Compound & Space group & Theory & Volume [Å³ per atom] \\
\hline
Zr3SSeTe4 & P3m1 & LDA & 26.1 \\